First-principles data

crystal & symmetry & case & functional & remark & result \\
\hline
KTaO$_3$ & Pm$\bar{3}$m & (100) surface plane, cubic perovskite, stepped slab 16.0 Å thick, surface cell 5.64 × 5.64 Å, Ta site at a depth of 1.89 Å below the outermost atom & r²SCAN & may depend on the slab's thickness & net Bader charge 2.91 e; shortest tantalum-oxygen distance 1.785 Å \\
Zr–O bond cleavage in the zirconium silicate cluster model Zr(OH)$_3$–OSi(OH)$_3$ by aqueous H$_2$O$_2$ with the reagent's O–O bond left intact & - & 3 added explicit waters, c(etchant) = 1 mol/L, via initial addition of the new group to the metal & PBE0-D3(BJ)/SMD//B3LYP-D4 & this method missed its lab check; the metal has fewer neighbors than in many solids, so may react far more easily than its film; the metal may hold too few waters; ωB97M-V's barriers on metals are below measured ones; forms with a further bridge, which can be much lower, were left out & Gibbs free energy barrier at 25 °C (largest rise from the reactants or any preceding minimum) 46.5 kJ mol⁻¹; log10 of the Eyring rate constant per bond (s⁻¹) at 25 °C and 1 M etchant 4.6 \\
aqueous cleavage of the Si-Si bond of Si(OH)3-SiH2CH3 (a cluster model of carbon-doped silicon) by water & - & neat H₂O, associative path, 3 added explicit H₂O & ωB97M-V/SMD//B3LYP-D4 & this method missed its lab check & Gibbs free energy barrier at 25 °C (largest rise from the reactants or any preceding minimum) 122.5 kJ mol⁻¹; log10 of the Eyring rate constant per bond (s⁻¹) in pure water at 25 °C -8.7 \\
perovskite BaZrO$_3$ with 6 Zr replaced by Sn in a supercell of 8 formula units & - & one special quasirandom structure relaxed to zero stress, space group P4/mmm, pseudocubic a ≤ b ≤ c & LDA & the same calculation in PBEsol on the r2SCAN+rVV10 structure missed its lab check; its symmetry isn't settled & optical dielectric constant along the a axis 4.70; ion-clamped dielectric constant along b 4.70; ε$_∞$ along c 4.67 \\
RuF5* on Al-terminated RuAl(100) precovered with 14.9 Al*/nm² & - & periodic surface cell of 1.07 square nanometres & optB88-vdW//rev-vdW-DF2 & the same calculation in rev-vdW-DF2 missed its lab check on clean surfaces; the surface itself rearranges; it may split as it lands; the layer is metastable & adsorption energy E$_{ads}$ (negative = bound) -7.68 eV; shift in adsorption energy vs. the clean surface (positive if weaker) 1.52 eV \\
a-SiO$_2$ (4.1 OH/nm²) & - & band of the Si-O stretch of OH bonded to Si (mixed with the bend of OH bonded to Si; motion of the slab's own bonds; the higher in wavenumber of 2 such; 2 modes per cell) at the reacting site after the step O-H* + Si(nPr)(OMe)3 → O-Si(OMe)3* + C3H8, cell covering 1.5 square nanometres & PBEsol & such values missed their lab check in r2SCAN+rVV10; one small patch, and a learned potential made the glass; the product may have lower forms & intensity-weighted centroid of the harmonic frequencies 994 cm^-1 \\
beta-Si$_3$N$_4$ & P6$_3$/m & Tc atom occupying a Si lattice site (Tc$_\text{Si}$), net spin moment: 2 μB for charge -5, 1 μB for charge -6 & DD-r2SCAN & an unsure charge correction & (5-/6-) transition level above the valence band 6.27 eV; (5-/6-) transition level below the conduction band 0.68 eV \\
amorphous In-Ga-O with In:Ga = 1:5 & - & In atom (bonded to 6 O; 3.77 Å from the defect) at an O vacancy holding one H (charge -1; as H on metal; the missing O was bonded to 1 In and 2 Ga; nearest metals In at 1.8 Å, Ga at 2.0 Å, Ga at 2.2 Å, Ga at 3.3 Å and Ga at 3.5 Å) & LAK on r2SCAN geometries & such values missed their lab check, which had only other elements; a learned potential made the glass; metals trap two of the electrons, and in HSE06 such forms are almost never as stable as charge +1 & nuclear quadrupole interaction constant C_Q(¹¹⁵In) -182 MHz \\
slab model of the orthorhombic Pca21 HfO$_2$ (001) surface (free-standing, 6 cation layers) & - & polar axis [001], 1×2 slab with 2 OH⁻ added to the positively poled face and 2 H⁺ to the negatively poled face, 2 Hf replaced by Nd and 1 O removed per 52 Å² cell, Nd in the outermost cation layer of the negatively poled face & r2SCAN+rVV10 & not checked against measurements & average bond-vector distortion on doping, cation layer 1 counted from the P⁺ face 0.01 Å; average bond-vector distortion on doping, cation layer 2 counted from the P⁺ face 0.02 Å; average bond-vector distortion on doping, cation layer 3 counted from the P⁺ face 0.04 Å; average bond-vector distortion on doping, cation layer 4 counted from the P⁺ face 0.17 Å; average bond-vector distortion on doping, cation layer 5 counted from the P⁺ face 0.45 Å; average bond-vector distortion on doping, cation layer 6 counted from the P⁺ face 0.97 Å \\
polar o-Hf$_{0.75}$Zr$_{0.25}$O$_2$ with 6.25% of the cations replaced by Gd and 1.56% of the O sites left vacant as compensation & - & zero stress, single Hf$_{23}$Zr$_7$Gd$_2$O$_{63}$ SQS cell, homogeneous polarization switching with polar and spacer layers interchanged & r2SCAN+rVV10 & not checked against measurements & polarization reversal barrier 58.6 meV per formula unit; energy difference between the reversed and initial states at fixed dopant positions 19.9 meV per formula unit; P$_s$ along c (ΔP/2) 49.5 μC cm⁻² \\
calcium- and titanium-codoped wurtzite Al$_{0.67}$Sc$_{0.33}$N, with 8.33% and 8.33% of cation sites occupied, respectively & - & zero external stress, random alloy modelled by one Al$_{24}$Sc$_{16}$Ti$_4$Ca$_4$N$_{48}$ SQS, no domain walls & r²SCAN & not checked against measurements; functionals disagree widely & piezoelectric stress constant e33 2.76 C/m² \\
Cl-substituted In$_2$O$_3$ (Ia-3, 1.04% of O atoms replaced, dopant density 4.8×10²⁰ cm⁻³) & - & neutral dopants on a regular lattice, r2SCAN cell of the dopant-free crystal, SOC off & LAK on r2SCAN geometries & the same calculation in HSE06 missed its lab check & computed Δ(E$_C$ − E$_V$) on doping for the host-like band edges 0.013 eV \\
a Ga dangling bond (backed by three As) with added F near the interface of HfO2 on GaAs(110) & - & 0.9 Å into the GaAs from interface 2, the lower (110) face of GaAs against HfO2 & r²SCAN & one site in one model; the site was built around H, so may be tight; a lower structure may be missing; the passivant also bonds to other atoms; not checked against measurements & passivation energy referenced to molecular F$_2$ (negative = exothermic, E$_F$ at mid-gap of GaAs) -4.33 eV; ΔE$_r$ of passivation by HF releasing 1/2 H$_2$ (ΔE$_r$ < 0 exothermic), E$_F$ = midgap of GaAs -1.52 eV \\
OH-terminated Si(111) (one OH per surface Si atom) & - & surface O atom (bonded to H and Si, and to Hf of the adsorbate; level with the adsorbate-free surface's top heavy atom; one of 2 alike) beside intact adsorbed HfCl4, adsorbed at a surface density of 0.87 × 10¹⁴ per cm² & HSE06 ΔSCF on r2SCAN+rVV10 geometries & its lab check passed, but had no case like this; an idealized termination & BE(O 1s) relative to E$_{vac}$ of the surface prior to adsorption (single-line experimental calibration) 537.16 eV \\
the gas-phase dissociative ionization e⁻ + ScH(NMe2)2 → ScH(NMe2)⁺ + NMe2 + 2 e⁻ & - & - & r2SCAN-D4//ωB97X-D3(BJ) & not checked against measurements & thermodynamic threshold energy at 0 K 9.44 eV \\
an N dangling bond (backed by two Si and one Ga) near the interface of Si3N4 on the polar faces of Al0.25Ga0.75N & - & 1.3 Å into the amorphous Si3N4 from interface 1, the metal face, (0001), of Al0.25Ga0.75N against Si3N4 & HSE06 & one site in one model; shallow levels aren't counted; the carrier is trapped on other atoms nearby & charge state with minimum formation energy at the Al$_{0.25}$Ga$_{0.75}$N VBM 1 e; stable charge q at the Al$_{0.25}$Ga$_{0.75}$N conduction-band edge Fermi level position -1 e \\